Simulation summary

HSE12s+SOC gives the (110) surface of PtGaGe (space group F-43m) (8.4 Å film) (remark: doubtful) a density of states within about 0.2 eV of the Fermi level of 0.467 states/eV per atom. HSE06 predicts that Hf3GaO (space group Cmcm) has a volume of 16.3 Å³/atom. HISS gives YNi2Zn (space group Pmma) a density of states within about 0.4 eV of the Fermi level of 0.465 states/eV per atom. PBEsol gives a neutral calcium vacancy (VCa) in Ca3GeN3 (space group R-3) (pure-element reservoirs, 28-atom supercell) a formation energy of 3.52 eV. MGGAC predicts that the (100) face of CaGa2Al2 (space group P4/nmm) (d_slab = 4.3 Å) has a work function of 4.01 eV. r2SCAN+SOC predicts that a tantalum atom occupying a zirconium lattice site (TaZr) (site 3 of 3) in Hf3Zr5N8 (space group R-3m) (1 in every 10 substituted) (remark: doubtful: it includes the strain energy of another functional's geometry) has a substitution energy of 2.00 eV. AM05 predicts that BaPdSeS (space group P21/m) has an energy of mixing from BaPdS2 and BaPdSe2 in the Cmcm structure of 3.767 meV/atom. r2SCAN+D3(BJ) predicts that a bismuth atom occupying a tellurium lattice site (BiTe) in GaAlTeS (space group P3m1) (1 in every 9 substituted) has a substitution energy of 1.60 eV. PBEsol gives the (11-20) surface of GdAl2Si2 (space group P-3m1) (4.2 Å film) a magnetic moment of 1.40 μB/atom. r2SCAN predicts that Mg3HfAu4 (space group P4/mmm) has a volume of 18.0 Å³/atom. SCAN+rVV10 predicts that a neutral Te vacancy (site 2 of 2) in Pt5S5Se3Te2 (space group P3m1) (45-atom cell) has a density of states within about 0.4 eV of the Fermi level of 0.245 states/eV per atom. r2SCAN gives a niobium atom occupying a tantalum lattice site (NbTa) in TaCoNiAl (space group F-43m) (1 in every 8 substituted) a density of states within about 0.4 eV of the Fermi level of 0.614 states/eV per atom, a spin polarisation near the Fermi level of -48.02 %, a net spin moment of the cell of 11.76 μB and a largest spin moment on one atom of 1.276 μB. SevenNet-l3i5 (machine-learned potential) gives ZrTi2Fe3 (space group P4/mmm) a volume of 13.9 Å³/atom. PBEsol predicts that the (110) face of Ti3In (space group Fm-3m) (d_slab = 4.6 Å) (remark: doubtful: the cells may differ in a second way, such as a distortion that only some of them made, so their differences needn't come from the stated change) has a density of states within about 0.2 eV of the Fermi level of 1.567 states/eV per atom and a largest spin moment on one atom of 0.000 μB. PBEsol predicts that Sc3RuAl3Sn2 (space group P-62m) has a bulk modulus of 93 GPa. LDA gives UBi2 (space group P4/nmm) (remark: not the ground state) a magnetic moment of 0.63 μB/atom. PBEsol gives the (110) face of ZrNbRu2 (space group Fm-3m) (d_slab = 6.7 Å) (remark: doubtful) a density of states within about 0.2 eV of the Fermi level of 0.772 states/eV per atom. r2SCAN predicts that a neutral lanthanum vacancy (VLa) in La3MoO6 (space group R-3) (pure-element reservoirs, 40-atom supercell) (remark: not the ground state) has a formation energy of 5.10 eV. HSE06 predicts that Pb substituting for Bi in a sheet of MgBi2Te4 (1 in 8) (remark: doubtful: it includes the strain energy of another functional's geometry) has a substitution energy of 0.40 eV. HSE06 gives a tungsten atom occupying a tantalum lattice site (WTa) in Bi3TaO7 (space group C2221) (1 in every 4 substituted) (remark: doubtful: it includes the strain energy of another functional's geometry) a substitution energy of 3.58 eV. LDA gives a phosphorus atom occupying a selenium lattice site (PSe) (site 1 of 3) in W2SSe3 (space group Pmm2) (1 in every 12 substituted) (remark: doubtful: it includes the strain energy of another functional's geometry) a substitution energy of 1.24 eV. MS-PBEl predicts that a neutral germanium vacancy (VGe) in Mg2RhAl4Ge2 (space group C2/m) (pure-element reservoirs, 36-atom supercell) (remark: doubtful: it includes the strain energy of another functional's geometry) has a formation energy of 1.53 eV. HSE06+D3(BJ) predicts that a silicon atom occupying a bismuth lattice site (SiBi) (next to 3 Bi) in sulphotsumoite (Bi3Te2S) (1 in every 18 substituted) (remark: doubtful: it includes the strain energy of another functional's geometry) has a substitution energy of 1.11 eV. PET-OMat-S (machine-learned potential) predicts that the (110) face of LiScAuAl (space group F-43m) (d_slab = 4.5 Å) has a surface energy of 1.14 J/m2.